With PBEsol+DMFT, we obtain for Co3PtSe4S4 (C2/m) (at the lattice parameters of Co3NiSe4S4) a largest lasting moment of a d shell in the paramagnet of 0.106 μB, a largest instantaneous moment of a d shell of 1.340 μB and a mass enhancement of the quasiparticles of 1.119.
With DFT-LDA, we obtain for lead(II) oxide (P6_3mc) an energy of formation of -1.1 eV/atom. As measured, PbO (phase not stated) has a formation enthalpy of -217.86 kJ/mol (298 K).
With DFT (PBEsol), we obtain for Cu3Ag2Sn (Amm2) a volume of 15 Å³/atom.
Calculations on MnGe2SeTe2 (Immm) with PET-OMat-S (machine-learned potential) (remark: not the ground state) yield an energy of formation of -0.1 eV/atom.
Calculations on La2Au3Al4Ge (P-4m2) with r²SCAN+SOC yield an energy of formation of -0.8 eV/atom.
With DFT (PBEsol), we obtain for Mo7Ni (P2/m) a density of states within about 0.2 eV of the Fermi level of 0.857 states/eV per atom.
Calculations on YScO4 (Cm) ((001)-plane biaxial strain: -1%) with r2SCAN meta-GGA yield a volume of 12 Å³/atom.
Calculations on CsCl-type CaHg (Pm-3m) with r2SCAN meta-GGA yield an elastic constant C44 of 30.51 GPa, a Poisson's ratio (Hill average) of 0.263, a longitudinal speed of sound in a polycrystal of 3.118 km/s, a transverse speed of sound in a polycrystal of 1.768 km/s and an elastic Debye temperature of 196.4 K.